r²SCAN run on 8H-silicon carbide finished: crystal binding energy relative to isolated atoms = 6.44 eV atom⁻¹, density = 3.22 g/cm3; vs observed: SiC (4H, P63mc): density = 3.21 g/cm³; SiC (phase not stated): cohesive energy = 1230 kJ/mol, or 6.374 eV per atom (298 K, enthalpy of atomization at 25 C)